Computed values

Task: estimate the HSE06 hybrid DFT result for HfNb2Mo in P4/mmm (shear strain of +1.5% between the [001] and [100] directions) (remark: without LO-TO splitting).
Answer: highest optical phonon frequency at Γ 227 cm^-1

Q: What does DFT (PBEsol) give for FeTaF6 in Fm-3m (+2% uniaxial strain along [001]) (remark: without LO-TO splitting)?
A: The highest optical phonon frequency at Γ is 576 cm^-1.